Simulation summary

r2SCAN predicts that trigonal ordered TiSb0.5As0.25P0.25 in P-3m1, No. 164 has a number of electrons in occupied 4s states per As atom of 1.6, an occupied As 4s band center relative to the Fermi level of -11.94 eV, a number of electrons in occupied 4p states per As atom of 3.9, an occupied As 4p band center relative to the Fermi level of -3.96 eV, a number of electrons in occupied 3p states per P atom of 3.9 and an occupied P 3p band center relative to the Fermi level of -4.02 eV.
r2SCAN predicts that orthorhombic LaWB4 in Pbam, No. 55 has a number of electrons in occupied 5d states per La atom of 2.1, a La 5d-band center vs. VBM (occupied states) of -3.51 eV, a number of electrons in occupied 4f states per La atom of 0.2, a La 4f-band center vs. VBM (occupied states) of -2.08 eV, a number of electrons in occupied 5d states per W atom of 4.7 and a W 5d-band center vs. VBM (occupied states) of -2.89 eV.
r2SCAN gives Hf2V3Al in R-3m a number of electrons in occupied 5d states per Hf atom of 3.1, an occupied Hf 5d band center relative to the Fermi level of -1.54 eV, a number of electrons in occupied 3d states per V atom of 3.9, an occupied V 3d band center relative to the Fermi level of -1.33 eV, a number of electrons in occupied 3p states per Al atom of 2.6 and an occupied Al 3p band center relative to the Fermi level of -2.63 eV.
r2SCAN predicts that rhombohedral Ba2ZnTeO6 in R-3m, No. 166 has a number of electrons in occupied 5p states per Te atom of 1.2, a Te 5p-band center vs. VBM (occupied states) of -5.14 eV, a number of electrons in occupied 2p states per O atom of 5.2 and an O 2p-band center vs. VBM (occupied states) of -2.03 eV.
r2SCAN gives tetragonal Sr2MgCu3As4 in P-4m2, No. 115 a number of electrons in occupied 3d states per Cu atom of 9.8, an occupied Cu 3d band center relative to the Fermi level of -3.10 eV, a number of electrons in occupied 4s states per As atom of 1.8, an occupied As 4s band center relative to the Fermi level of -11.17 eV, a number of electrons in occupied 4p states per As atom of 4.4 and an occupied As 4p band center relative to the Fermi level of -3.29 eV.
r2SCAN predicts that tetragonal SrGe3 in I4/mmm, No. 139 has a number of electrons in occupied 4s states per Ge atom of 1.6, an occupied Ge 4s band center relative to the Fermi level of -7.99 eV, a number of electrons in occupied 4p states per Ge atom of 2.8 and an occupied Ge 4p band center relative to the Fermi level of -3.01 eV.
r2SCAN predicts that half-Heusler HoNiBi has a number of electrons in occupied 6p states per Bi atom of 3.7 and a Bi 6p-band center vs. VBM (occupied states) of -3.32 eV.
r²SCAN+rVV10 gives monoclinic AgInZrSe3 in P21/m, No. 11 a number of electrons in occupied 4p states per Se atom of 4.6 and a Se 4p-band center vs. VBM (occupied states) of -3.20 eV.
r²SCAN+rVV10 gives triclinic C14H13N3O4S2 in P-1, No. 2 a number of electrons in occupied 2p states per C atom of 2.7, a C 2p-band center vs. VBM (occupied states) of -5.48 eV, a number of electrons in occupied 1s states per H atom of 0.6, a H 1s-band center vs. VBM (occupied states) of -6.15 eV, a number of electrons in occupied 2p states per O atom of 4.7 and an O 2p-band center vs. VBM (occupied states) of -4.61 eV.
r2SCAN gives Zr3NbN4 in R-3m a number of electrons in occupied 4d states per Zr atom of 2.4, an occupied Zr 4d band center relative to the Fermi level of -4.45 eV, a number of electrons in occupied 4d states per Nb atom of 3.5, an occupied Nb 4d band center relative to the Fermi level of -4.06 eV, a number of electrons in occupied 2p states per N atom of 4.1 and an occupied N 2p band center relative to the Fermi level of -5.59 eV.
r2SCAN gives tetragonal Mn2CoNi in P4/mmm, No. 123 a number of electrons in occupied 3d states per Mn atom of 5.7, an occupied Mn 3d band center relative to the Fermi level of -2.11 eV, a number of electrons in occupied 3d states per Co atom of 7.9, an occupied Co 3d band center relative to the Fermi level of -1.63 eV, a number of electrons in occupied 3d states per Ni atom of 8.8 and an occupied Ni 3d band center relative to the Fermi level of -2.39 eV.
r²SCAN+rVV10 predicts that C16H15FN2Pd in C2/c has a number of electrons in occupied 2p states per C atom of 2.9, a C 2p-band center vs. VBM (occupied states) of -5.20 eV, a number of electrons in occupied 2p states per F atom of 5.7 and a F 2p-band center vs. VBM (occupied states) of -2.34 eV.
r2SCAN predicts that orthorhombic Pt5Zn2Ga in Pbam, No. 55 has a number of electrons in occupied 5d states per Pt atom of 9.1, an occupied Pt 5d band center relative to the Fermi level of -3.19 eV, a number of electrons in occupied 3d states per Zn atom of 10, an occupied Zn 3d band center relative to the Fermi level of -7.16 eV, a number of electrons in occupied 4s states per Ga atom of 1.2 and an occupied Ga 4s band center relative to the Fermi level of -7.70 eV.
r²SCAN+rVV10 gives hexagonal Sb5O7I in P-62c, No. 190 a number of electrons in occupied 5s states per Sb atom of 1.5, a Sb 5s-band center vs. VBM (occupied states) of -6.32 eV, a number of electrons in occupied 5p states per Sb atom of 1.6, a Sb 5p-band center vs. VBM (occupied states) of -3.77 eV, a number of electrons in occupied 2p states per O atom of 5.0 and an O 2p-band center vs. VBM (occupied states) of -3.49 eV.
r²SCAN+rVV10 predicts that suredaite (PbSnS3) has a number of electrons in occupied 6s states per Pb atom of 1.9, a Pb 6s-band center vs. VBM (occupied states) of -6.84 eV, a number of electrons in occupied 6p states per Pb atom of 1.5, a number of electrons in occupied 5s states per Sn atom of 1.2, a Sn 5s-band center vs. VBM (occupied states) of -8.14 eV and a number of electrons in occupied 5p states per Sn atom of 2.0.
r2SCAN predicts that Ni4GaSn in Pmc21 has a number of electrons in occupied 5s states per Sn atom of 1.4, an occupied Sn 5s band center relative to the Fermi level of -8.60 eV, a number of electrons in occupied 5p states per Sn atom of 3.0 and an occupied Sn 5p band center relative to the Fermi level of -4.42 eV.